First-principles data

The (Cl_C + V_Si) complex in 4H-carborundum (P6₃mc, No. 186) (on the hexagonal site of C and the quasi-cubic site of Si, net spin 2 μB at charge +1 and 1 μB at charge 0) was studied in HISS (remark: the spin is unsure; such barriers missed their lab check, and real ones can be far lower), where its electron capture barrier from Marcus theory (initial charge state +1) equals 1.14 eV and its Marcus barrier for valence-band hole capture by the 0 charge state equals 1.15 eV.
Within DD-r2SCAN, the (Pt_Si + Se_Si) complex in elemental silicon (Si) (net spin 1 μB at charge +1 and 2 μB at charge 0) (remark: the spin is unsure; such barriers missed their lab check, and real ones can be far lower) is found to have an electron capture barrier from Marcus theory (initial charge state +1) of 0.25 eV and a Marcus barrier for valence-band hole capture by the 0 charge state of 0.61 eV.